Calculated properties

Crystal; Symmetry; Case; Functional; Remark; Result
amorphous multicomponent oxide with In, Ga and Zn cations in a mole ratio of 1:3:6; -; "O atom (bonded to 1 Ga and 3 Zn; 3.15 Å from the defect) at interstitial H (charge -1; as a hydroxyl; nearest metals Zn at 2.4 Å, Zn at 2.4 Å, Ga at 2.6 Å, In at 2.7 Å and Ga at 3.0 Å)"; HSE06 on r2SCAN geometries; "such values missed their lab check; a learned potential made the glass; metals trap two of the electrons, and in HSE06 such forms are almost never as stable as charge +1; includes a lasting rearrangement of the glass"; ¹⁷O quadrupole coupling constant (C_Q) -3.38 MHz
MoP; #187; freestanding (11-20) thin film (t = 0.65 nm), 4 layers of atoms, upper face decorated with ordered hydrogen adatoms at an areal density of 5.6 nm⁻²; PBEsol on rescaled r2SCAN geometries; functionals differ widely on its moments; "highest atom-resolved magnetic moment 0.12 Bohr magnetons; algebraically smallest magnetic moment on any atom (largest moment defined as positive) 0.00 Bohr magnetons; sum of local magnetic moments per 9-atom cell 0.16 Bohr magnetons"
a single Mg adatom at an A step (with a square microfacet) of Ni(111); -; -; r2SCAN+rVV10; -; energy change on moving from the terrace to the foot of the step -0.740 eV
the aqueous cleavage of the Si-H bond of SiH(NH2)2-H (a cluster model of hydrogen-rich nitride or polysilazane) by HF; -; 3 further explicit waters, etchant at 1 mol/L, associative path; ωB97M-V/C-PCM//B3LYP-D4; this method missed its lab check; free energy of the product complex with respect to the isolated reactants at 25 °C -155.7 kJ/mol
O vacancy in the vicinity of the a-SiO2/a-La2O3 interface; -; distance from interface 1 into the amorphous La2O3: 0.5 Å; HISS; "one site in one model; shallow levels aren't counted; a nearby site is lower; a lower state of another sort isn't counted; a lower structure may be missing"; "equilibrium charge state for E_F = E_VBM of a-La2O3 2 e; stable charge state at the CBM of amorphous La2O3 0.00 e"
amorphous In-Ga-Zn oxide (In:Ga:Zn = 10:1:1); -; "O atom (bonded to 3 In; 2.88 Å from the defect) at interstitial H (charge -1; as H on metal; nearest metals In at 1.9 Å, In at 2.1 Å, Ga at 2.3 Å, Ga at 2.6 Å and In at 2.8 Å)"; HSE06 on r2SCAN geometries; "such values missed their lab check; a learned potential made the glass; usually not the lowest form at this charge"; ¹⁷O quadrupole coupling constant (C_Q) 5.04 MHz
HF2⁻-induced Si–O bond scission in Si(CH3)2(OH)–OSi(OH)3 (low-k OSG cluster model) in aqueous solution; -; associative pathway, 3 additional explicit waters, etchant concentration 1 mol/L; LC-ωPBE-D3(BJ)/SMD//B3LYP-D4; this method missed its lab check; "Gibbs free energy of the reactant complex relative to the separated reactants at 25 °C 7.1 kJ/mol; relative Gibbs energy of TS1 (Si-F formation, 25 °C, separated reactants taken as zero) 71.5 kJ/mol; free energy ΔG of the reaction intermediate referenced to infinitely separated reactants (adduct, 25 °C) 60.4 kJ/mol; free energy of the product complex with respect to the isolated reactants at 25 °C 16.0 kJ/mol"
gaseous CoCl2(py); -; name: dichloro(pyridine)cobalt; binary-encounter-Bethe (BEB) theory on G0W0 levels//ωB97X-D3(BJ); not checked against measurements; "electron-impact TICS at 70 eV 22.2 Å²; electron-impact TICS at 100 eV 22.0 Å²; electron-impact TICS at 200 eV 18.1 Å²; electron-impact TICS at 500 eV 11.1 Å²; electron-impact TICS at 1000 eV 6.82 Å²"
migration of Pd atoms through the bulk rhodium lattice; -; -; RPBE; the same calculation in r2SCAN missed its lab check; migration energy of the substitutional palladium–rhodium vacancy complex 1.72 eV
reaction Ru(EtCp)(dmpd)* + O* → Ru(dmpd)* + cyclo[C(CH2CH3)(O)CHCHCHCH]* on Ru(10-15) precovered with 5.9 O per nm²; -; 1.69 nm² cell, dmpd: 2,4-dimethylpentadienyl; rev-vdW-DF2; "this method missed its lab check on clean surfaces' barriers; the layer rearranges into a higher form than its reference, and a lower one may exist; the barrier may be far too high, as the path may not begin at the reactant's lowest pose; the search may have missed a lower arrangement of the layer; the barrier may be too low, as DFT didn't follow the whole path; DFT didn't follow the whole path; the saddle is mainly another motion than the bond's breaking"; activation barrier from reactants adsorbed at infinite separation 3.40 eV
Ga-Zn-O in the amorphous phase (Ga:Zn at. ratio 1:5); -; "O atom (bonded to 4 Zn; 3.59 Å from the defect) (the higher in coupling of 2 such) at interstitial H (charge -1; as a hydroxyl; nearest metals Zn at 2.3 Å, Zn at 2.5 Å, Zn at 2.8 Å, Zn at 3.0 Å and Zn at 3.4 Å)"; HSE06 on r2SCAN geometries; "such values missed their lab check; a learned potential made the glass; metals trap two of the electrons, and in HSE06 such forms are almost never as stable as charge +1; includes a lasting rearrangement of the glass"; ¹⁷O quadrupole coupling constant (C_Q) 2.57 MHz
Ga-Zn-O in the amorphous phase (Ga:Zn at. ratio 1:1); -; "Zn atom (bonded to 4 O; 2.64 Å from the defect) at interstitial H (charge +1; as a hydroxyl; nearest metals Zn at 2.3 Å, Ga at 2.6 Å, Ga at 2.6 Å, Zn at 2.6 Å and Zn at 2.7 Å)"; LAK on r2SCAN geometries; "such values missed their lab check; a learned potential made the glass"; ⁶⁷Zn quadrupolar coupling constant C_Q 26.1 MHz
added helium atom in amorphous Ti42Si8N50; -; single supercell, highest TS on the easiest percolation path, d(Ti) = 1.88, 1.96, 2.07 Å, w/o ZPE; RPBE on rescaled r2SCAN geometries; "not checked against measurements; for H in metallic glasses such barriers are mostly above the measured ones; a learned potential made the glass"; "apparent activation energy of He permeation per atom, gas-phase reference 3.00 eV; E_a,diff 2.39 eV"
Fe(C3H4N2)2(H2O)4²⁺ (aq); -; "octahedral, quintet, ligand bound by 2 ring N, protonated at ring N ×2; ligand, in any protonation state: pyrazole"; B3LYP-D4/C-PCM with no outer waters; -; highest harmonic vibrational frequency 3832 cm^-1
an adlayer of acac on Pt(111); -; 1.29 nm² cell, acac: acetylacetonate; RPBE//rev-vdW-DF2; not checked against measurements; "adlayer formation energy per adsorbate at 0.8 nm⁻², from CH4(g), H2O(g) and H2(g) 7.25 eV; adlayer formation energy per adsorbate at 1.6 nm⁻², from CH4(g), H2O(g) and H2(g) 7.34 eV; adlayer formation energy per adsorbate at 2.3 nm⁻², from CH4(g), H2O(g) and H2(g) 7.44 eV; adlayer formation energy per adsorbate at 3.1 nm⁻², from CH4(g), H2O(g) and H2(g) 7.43 eV; adlayer formation energy per adsorbate at 4.7 nm⁻², from CH4(g), H2O(g) and H2(g) 7.89 eV"
hydroxylated alpha-phase Al2O3 (0001) with 15.3 × 10¹⁴ bridging OH groups per cm²; -; "C atom (in C3H8AlO2; bonded to 3 H and C; one of 2 alike) of the adsorbed product of the step O-AlMe(OiPr)* + H2O → O-Al(OH)(OiPr)* + CH4 (earlier: AlMe2(OiPr) monomer binds at O-H and loses Me as CH4), 0.73 nm⁻² coverage"; HSE06 ΔSCF on r2SCAN+rVV10 geometries; "not checked against measurements; the product may have lower forms"; C 1s binding energy shift relative to C bonded to 3 H and C in gas-phase AlMe2(OiPr) -1.67 eV
4H-SiC; P63mc; Si on C's site next to interstitial C, 4H polytype, charge +1, spin 1/2, on the quasi-cubic site of C, about Cs symmetry, nucleus: Si with 3 C at 1.85 to 1.87 Å and 1 Si at 2.18 Å, 2.93 Å from the atom with the most spin, mean of 2 alike; DFT-HSE06; this charge is never the stable one; "local spin population from Voronoi analysis 0.040 electrons; l = 0 projected spin population in the atom's PAW sphere 0.006 electrons; integrated p spin density inside the atomic PAW sphere 0.017 electrons; integrated d spin density inside the atomic PAW sphere 0.002 electrons"
amorphous multicomponent oxide with In, Ga and Zn cations in a mole ratio of 2:3:1; -; "In atom (bonded to 6 O; 3.09 Å from the defect) at interstitial H (charge -1; as H on metal; nearest metals In at 1.9 Å, In at 2.0 Å, Ga at 2.7 Å, In at 3.1 Å and Zn at 3.2 Å)"; LAK on r2SCAN geometries; "such values missed their lab check, which had only other elements; a learned potential made the glass; usually not the lowest form at this charge; includes a lasting rearrangement of the glass"; ¹¹⁵In nuclear quadrupole coupling constant (C_Q) -92 MHz
transition state for formation of Hf(SiHCl2)I3 and HI from HfI4 and SiH2Cl2 by homogeneous vapor-phase silylation; -; singlet reaction channel; ωB97X-D3(BJ); -; "distance between the Hf and I atoms of the bond being broken 2.99 Å; Mayer bond order (MBO) of the Hf–I bond being broken 0.49; distance between the H and Si atoms of the bond being broken 2.27 Å; Mayer bond order (MBO) of the H–Si bond being broken 0.08; Hf-Si distance (forming bond) 2.71 Å; Mayer bond order of the forming Hf-Si bond 0.69"
hexagonal 2H-MoTe2 (P63/mmc) with Te sites 1% occupied by O (2.6×10²⁰ dopants/cm³); -; bulk layered compound, periodic impurities in the neutral charge state, lattice vectors from r2SCAN+rVV10 before doping, SOC off; r2SCAN on r2SCAN+rVV10 geometries; the same calculation in HSE06 missed its lab check; calculated doped-minus-undoped band gap difference using the host-like band edges -0.013 eV
wet-etch step in which water cleaves the Ge-O bond of GeF3-OSi(OH)3 (cluster model of Ge silicate); -; in neat water with 3 additional explicit waters, associative route; ωB97M-V/SMD//B3LYP-D4; "this method missed its lab check; in ωB97M-V/SMD it lies below a neighboring minimum, so is no barrier from that side"; ΔG_TS4 relative to the sum of the isolated reactants (H transfer, T = 25 °C) -19.1 kJ/mol
diamond cubic Si; -; (S_Si + Pt_Si) complex, charge 0, spin 1, about C3v symmetry, nucleus: Si with 1 Pt at 2.32 Å and 3 Si at 2.34 to 2.36 Å, 2.32 Å from the atom with the most spin, mean of 3 alike; r2SCAN on HSE06 geometries; "the ground state is unsure; sensitive to the k-mesh; rough, as it's sensitive to the k-mesh; the isotropic part lacks core polarization"; "Si-29 contact hyperfine constant -58.3 MHz; anisotropic ²⁹Si hyperfine constant b (A∥ = a + 2b) -9.29 MHz"
interstitial W solute atom in hydrogenated amorphous silicon carbonitride SiCN:H (39% H); -; charge state +2, averaged over the lowest-energy site in each cell; DFT-r2SCAN; the glass is a bond-switching model; "Bader charge of W 1.46 e; M_tot 0.5 Bohr magnetons"
Ga-Zn-O in the amorphous phase (Ga:Zn at. ratio 5:1); -; "Ga atom (bonded to 4 O; 2.66 Å from the defect) (the lower in coupling of 2 such) at an O vacancy with two H 2.7 and 4.2 Å away (charge +2; as one H on metal and a hydroxyl; the missing O was bonded to 3 Ga; the metals nearest to the vacant site are Ga at 2.0 Å, Ga at 2.1 Å, Ga at 2.4 Å, Ga at 2.8 Å and Ga at 3.4 Å)"; LAK on r2SCAN geometries; "such values missed their lab check; a learned potential made the glass"; ⁷¹Ga quadrupolar coupling constant C_Q 19.3 MHz